Computed values

Compound, Space group, System, Method, Result
VMoS2Se2, R3m, -2.4% biaxial strain in the (0001) plane, r²SCAN+D3(BJ), a 3.165 Å; length of lattice vector c 37.84 Å; mass density 5.598 g/cm3; average distance from each atom to its closest neighbor 2.400 Å; shortest S nearest-neighbour distance 2.325 Å; longest S–neighbour distance in the first coordination sphere 2.389 Å
InSn3, "I-42d, no. 122", -, MACE-MPA-0 (machine-learned potential), C44 4.35 GPa; Poisson's ratio (Voigt–Reuss–Hill average) 0.405; polycrystalline longitudinal sound velocity 2.683 km/s; shear sound speed (polycrystalline) 1.073 km/s; Debye characteristic temperature from elastic data 118.8 K
Ti2Ta2S5Se3, P3m1, at 3 GPa, rev-vdW-DF2, average DOS within approximately ±0.4 eV of the Fermi level 0.398 states/eV per atom
Cd2Zn4S5Te, "P3, no. 143", -, PET-OMAD-S (machine-learned potential), lowest Γ-point phonon frequency excluding acoustic modes (imaginary reported as negative) 52.10 cm⁻¹
CoNi2Al8, P-1, on the lattice of CoNi2Sn8, r²SCAN, bulk modulus 20 GPa
Ir2NbGe2, I4/mmm, on the lattice of Co2NbGe2, HSE06, average DOS within approximately ±0.2 eV of the Fermi level 0.277 states/eV per atom
Ca2Ir4InGe3, P-4m2, "-3.6% uniaxial strain along [001], other dimensions held", PBEsol, E_strained − E_unstrained 15.87 meV/atom; uniaxial stress (tension positive) -8.194 GPa
TiZrCN, "R3m, no. 160", uniaxial [1-100] strain of -1.6%, HSE06, average DOS within approximately ±0.2 eV of the Fermi level 0.241 states/eV per atom; ⟨v_F⟩ 8.165 10⁵ m/s
Ga5AlB2N8, "P3m1, no. 156", under 6 GPa pressure, HSE06, calculated E_gap 4.15 eV
YPd5S, "P4/mmm, no. 123", -, r²SCAN, R(589 nm) 52.33 %; real part of the complex refractive index at 589 nm 2.953; k (589 nm) 3.025; real part of the complex refractive index at 193 nm 1.225; k (193 nm) 1.866
CuInGeS4, "I-4, no. 82", -, HSE06, volume 22.8 Å^3/atom
Mg6GeO8, "Fm-3m, no. 225", -, PBEsol, calculated minimum direct energy gap 4.218 eV
ScCr2B6, "P6/mmm, no. 191", -, PBEsol, magnetic moment 0.22 μB/atom
MoCo4Al5, P4/mmm, -, PBEsol, average DOS within approximately ±0.2 eV of the Fermi level 0.644 states/eV per atom
wurtzite indium phosphide, -, -, LDA, lowest Γ-point phonon frequency excluding acoustic modes (imaginary reported as negative) 51.69 cm⁻¹
ZrVTi2Si4, "Pmmm, no. 47", -, PBEsol, formation energy per atom -0.52 eV atom⁻¹